According to HSE06, with r²SCAN's spin-orbit correction, orthorhombic silver indium sulfide (wavelength: 193, thickness: 2000, diameter: 50, bias: 3, gap: HSE06, bands: hse06) has a calculated photodiode band gap of 1.59 eV.
At the HSE06, without spin-orbit coupling level, Mg₃Si₄O₁₀(O₂) in Cc shows a calculated photodiode band gap of 5.52 eV.
According to HSE06, with r²SCAN's spin-orbit correction, Rb₂HfS₄ in Pbca has a calculated photodiode band gap of 3.05 eV.
At the HSE06, with r²SCAN's spin-orbit correction level, ScRhTe in F4̄3m (wavelength: 355, thickness: 2000, diameter: 50, bias: 3, gap: HSE06, bands: hse06) shows a calculated photodiode band gap of 1.00 eV.
At the HSE06, with r²SCAN's spin-orbit correction level, Bi₄O₇ in P1̄ shows a calculated photodiode band gap of 2.15 eV.
At the HSE06, with r²SCAN's spin-orbit correction level, BaGe₂P₂ in P4₂mc shows a calculated photodiode band gap of 1.24 eV.
According to HSE06, without spin-orbit coupling, Zn3V2O8 in Cmce has a calculated photodiode band gap of 4.51 eV.
At the G0W0@r²SCAN, with r²SCAN's spin-orbit correction level, pyrochlore yttrium pyrogermanate in Fd3̄m (wavelength: 193, thickness: 2000, diameter: 50, bias: 3, gap: G0W0, bands: semilocal) shows a calculated photodiode band gap of 5.84 eV.